Formula, Symmetry, Theory, Remark, Photon energy at which the direct absorption coefficient reaches 1 μm⁻¹ [eV], Computed onset–gap separation (E_onset − E_gap) [eV], Photon energy at which the direct absorption coefficient reaches 10 μm⁻¹ [eV], α at 589 nm (direct transitions only) [per μm], Ideal solar conversion efficiency of a 0.5 micron thick PV cell without phonon-assisted absorption [%]
NpNa4O5, I4/m, r2SCAN shifted to the HSE06 gap, -, 5.05, 0.89, 5.21, 0.00, 0.0
rhombohedral alite (Ca3SiO5), -, r2SCAN shifted to the HSE06 gap, -, 5.48, 0.66, 6.83, 0.00, 0.0
CuMgP4O12, C2/c, r2SCAN shifted to the HSE06 gap, -, 4.22, 0.02, 4.30, 0.00, 0.0
InBiO3, C2/c, r2SCAN shifted to the HSE06 gap, -, 4.37, 0.19, 4.65, 0.00, 0.0
Tl2BaC2O6, R-3m, r2SCAN shifted to the HSE06 gap, -, 5.09, 0.52, 5.30, 0.00, 0.0
NpRb3Ge2O8, C2/m, r2SCAN shifted to the HSE06 gap, -, 3.29, 0.06, 5.23, 0.00, 2.1
RbV2SbO8, Pnma, r2SCAN shifted to the HSE06 gap, -, 4.81, 0.24, 5.05, 0.00, 0.0
HgCl2, Pnma, r2SCAN+rVV10 shifted to the HSE06 gap, -, 4.57, 0.44, 5.04, 0.00, 0.0
TlBaBr3, Cmcm, r2SCAN+rVV10 shifted to the HSE06 gap, -, 4.73, 0.30, 5.22, 0.00, 0.0
Hf2YF11, Ibam, r2SCAN shifted to the HSE06 gap, -, 9.19, 0.31, 9.64, 0.00, 0.0
ZrGe2O6, P-31m, r2SCAN shifted to the HSE06 gap, -, 5.50, 0.17, 6.00, 0.00, 0.0
Zn7V3O19SH3, P63mc, r2SCAN shifted to the HSE06 gap, -, 4.56, 0.22, 4.78, 0.00, 0.0
Na3AsBr6, P21/c, r2SCAN+rVV10 shifted to the HSE06 gap, -, 3.85, 0.12, 3.90, 0.00, 0.2
CsKCoBr4, P21/m, r2SCAN+U+rVV10 shifted to the HSE06 gap, -, 4.24, 0.05, 4.40, 0.00, 0.0
TlNa2K3F6, C2/m, r2SCAN shifted to the HSE06 gap, -, 4.91, 0.00, 4.92, 0.00, 0.0
Al2Si2O7, C2/m, r2SCAN shifted to the HSE06 gap, -, 7.37, 0.07, 8.66, 0.00, 0.0
TlPbNpBr6, Cc, r2SCAN+rVV10 shifted to the HSE06 gap, -, 3.51, 0.29, 5.39, 0.00, 1.2
C9H16O4, C2/c, r2SCAN+rVV10 shifted to the HSE06 gap, -, 7.29, 0.32, 7.85, 0.00, 0.0
Pb6O4(BO3)(NO3), Pmmn, r2SCAN+rVV10 shifted to the HSE06 gap, -, 4.00, 0.82, 4.49, 0.00, 0.4
PrP5O14, P21/c, r2SCAN shifted to the HSE06 gap, 4f levels left out, 8.08, 0.54, 8.54, 0.00, 0.0
ZnRbCl3, Cmc21, r2SCAN+rVV10 shifted to the HSE06 gap, -, 5.90, 0.05, 6.50, 0.00, 0.0
GaYK2Cl6, R3, r2SCAN+rVV10 shifted to the HSE06 gap, -, 4.71, 0.05, 4.84, 0.00, 0.0
Hg3Cs2S4, Ibam, r2SCAN+rVV10 shifted to the HSE06 gap, -, 3.05, 0.15, 3.70, 0.00, 4.3
C11H8F7N2O3PS, Pc, r2SCAN+rVV10 shifted to the HSE06 gap, -, 4.07, 0.00, 4.64, 0.00, 0.0
GdCm(PO4)2, I-4m2, r2SCAN shifted to the HSE06 gap, -, 7.32, 0.30, 8.71, 0.00, 0.0
MnKF3, Pnma, r2SCAN+U shifted to the HSE06 gap, -, 6.33, 1.09, 6.88, 0.00, 0.0
Na6CoS4, P63mc, r2SCAN shifted to the HSE06 gap, -, 3.31, 0.06, 3.49, 0.00, 2.2
CeLiNa2Br6, P21/c, r2SCAN+U shifted to the HSE06 gap, -, 6.18, 1.35, 6.34, 0.00, 0.0
C12H8N4S4Zn, C2/c, r2SCAN+rVV10 shifted to the HSE06 gap, -, 3.79, 0.04, 4.48, 0.00, 0.3
Li4SeS, I41/amd, r2SCAN shifted to the HSE06 gap, -, 4.88, 0.86, 5.44, 0.00, 0.0
Ca2Te2O7, Cm, r2SCAN shifted to the HSE06 gap, -, 4.61, 0.24, 4.68, 0.00, 0.0
NdO2H2Cl, P21/m, r2SCAN shifted to the HSE06 gap, 4f levels left out, 7.11, 0.66, 7.52, 0.00, 0.0